First-principles data

* Co2 La5 Sn1 (Fmmm), Fe incorporated on the Co sublattice, 1/8 substitution: DFT-r2SCAN (remark: doubtful: it includes the strain energy of another functional's geometry) substitution energy 0.9 eV
* Nb1 Ta3 W4 (Pmmm), Ti incorporated on the Nb sublattice, 1/4 substitution: DFT-r2SCAN density of states within about 0.4 eV of the Fermi level 0.784 states/eV per atom